First-principles data

When InAlPAs (Pmn21) is calculated with r²SCAN, the formation energy is -0.52 eV atom⁻¹.
We ran r²SCAN on ordered PbZr0.75Ti0.25O3 (P4/mmm, no. 123) (P = 2 GPa) (remark: doubtful) and found that its unit-cell parameter c is 16.32 Å.